First-principles data

According to HSE06, interstitial O near the interface of amorphous HfO2 on amorphous InGaZn4O7 (0.1 Å into the amorphous HfO2 from interface 2, bonded to 1 O at charge +2, bonded to 2 Hf + 1 In at charge -2) (remark: one site in one model; a metastable level; the glass itself may hold the carrier; the defect moves or rebonds away from this site; not converged with the cell's size; its depth differs with its charge; this method missed its lab check; includes rebonding) has a vertical level above valence band of amorphous InGaZn4O7 (charge -1 to -2) of 2.76 eV, a relaxation energy after the vertical transition (charge -1 to -2) of 1.86 eV and a mass-weighted displacement ΔQ between the charge states (-1/-2) of 22.2 amu^½ Å. According to HSE06, extra Ag atom at an interstitial site near the amorphous Al2O3/amorphous InGaZn4O7 interface (in a-InGaZn4O7, 0.1 Å from interface 1, nearest neighbours 4 O (q = +3) and 4 O + 1 Zn (q = +1)) (remark: one site in one model; the glass itself may hold the carrier; not converged with the cell's size; its depth differs with its charge; includes rebonding) has a vertical level above valence band of amorphous InGaZn4O7 (charge +3 to +2) of 1.99 eV, a relaxation energy after the vertical transition (charge +3 to +2) of 1.44 eV and a mass-weighted displacement ΔQ between the charge states (+3/+2) of 7.6 amu^½ Å.